{"formula": "cubic ordered Mg0.25Zn0.75Se", "sg": "P-43m", "case": "interstitial Al atom (Al_{i}), chemically ordered alloy", "xc": "r2SCAN", "remark": "the guest may have taken a host atom's site", "net atomic charge of Al from Bader analysis, defect charge state +1 [e]": 2.17}